DFT results

ordered Ga1.5Al0.5O3 (No. 146), +1.6% biaxial strain in the (0001) plane; r²SCAN+D4; directional harmonic mean hole mass ⟨1/mh*⟩⁻¹ 1.707 m₀; E_strained − E_unstrained 7.911 meV/atom; mean in-plane stress (negative in compression) 8.248 GPa
SnMnLiO4 (No. 26), spins ferromagnetic; DFT-PBEsol; heat of formation -1.79 eV per atom
Nb2MoRu9 (P4/mmm), at 4 GPa; DFT (r2SCAN); volume per atom 14.2 Å³ per atom
TiFe2SrO6 (No. 155); SevenNet-l3i5 (machine-learned potential); volume per atom 11.7 Å³ per atom
ordered Si0.5Ge0.5 (No. 13); PET-OMat-S (machine-learned potential); heat of formation 0.32 eV per atom
PdPt3GeSi3 (Pm); SevenNet-l3i5 (machine-learned potential) (remark: without LO-TO splitting); highest optical phonon frequency at Γ 362 cm⁻¹
VWSi4 (C2/m), +1% uniaxial strain along [010]; DFT-PBEsol; volume per atom 13.0 Å³ per atom
ordered Ge0.9Si0.1 (No. 119); hybrid DFT (HSE06) (remark: doubtful: the step to a band edge, which was taken from another method's bands, may not hold here); calculated bandgap energy 0.89 eV